Computed values

Within DFT-r2SCAN, MnGaAl (space group P4/nmm) is found to have a magnetic moment per atom of 0.0 μB/atom.
β-LuBO<sub>3</sub> was studied in a model fitted to full electron-phonon transport (PBEsol, on bands fitted to HSE06's), where its maximum n-type power factor (direction-averaged, from a model fitted to full matrix elements) equals 2.1 μW/(cm K²).
Within r²SCAN+rVV10, KCuZnTe<sub>2</sub> (space group I-4m2) is found to have a formation energy per atom of -0.6 eV per atom.
Within DFT-r2SCAN, Zr<sub>3</sub>Cu<sub>4</sub>Si<sub>4</sub> (space group Immm) is found to have a bulk modulus B<sub>0</sub> of 156 GPa.
Within DFT-r2SCAN, the (112) surface plane of D022 TiAl<sub>3</sub> is found to have a surface energy per unit area of 1.6 J m-2.
RbAg<sub>3</sub>In<sub>2</sub> (space group Cmcm) was studied in DFT-r2SCAN, where its magnetic moment per atom equals 0.0 μB/atom.
Within DFT-r2SCAN, the (105) surface of Ag4Zn3 (space group I4/mmm) is found to have a surface energy per unit area of 1.0 J m-2.
SrPtSi (space group P2<sub>1</sub>3) was studied in r²SCAN, from the Fermi surface, where its mean free-carrier plasma frequency ω<sub>pl</sub> equals 2.78 eV.
Within r²SCAN+rVV10, the (112) surface plane of La<sub>4</sub>Zn<sub>2</sub>O (space group I4/mmm) is found to have a surface energy per unit area of 1.1 J m-2.
Within DFT-r2SCAN, Sr<sub>3</sub>GaN<sub>3</sub> (space group P6<sub>3</sub>/m) is found to have an electronic contribution to the dielectric constant from r2SCAN of 6.08.
Within DFT-HSE06, AgMg<sub>2</sub>GaS<sub>4</sub> (space group Pmn2<sub>1</sub>) is found to have a calculated min. direct gap of 3.44 eV.
Within DFT-r2SCAN, MgV<sub>4</sub>Os<sub>5</sub> (space group P4/mmm) (remark: the magnetic order is undecided) is found to have a magnetic moment per atom of 0.1 μB/atom.